Calculated properties

CrTi3MoN5 in I4mm, No. 107, on the lattice of CrTi3ZrN5 / AM05 / calculated band-gap energy: 0.00 eV
ScIn2YN4 in P3m1, No. 156, +3% biaxial strain in the (11-20) plane, other dimensions held / PBEsol / strain energy: 20.98 meV/atom / average in-plane normal stress (+ tensile, − compressive): 7.163 GPa